Simulation summary

Calculations on CaHgCd₂Se₄ (I4̄2m) with phonons at Γ and the response to a field (r2SCAN+rVV10) yield a DC dielectric constant specified in the AMSET settings of 10.6 and an effective phonon energy for polar optical scattering of 18 meV.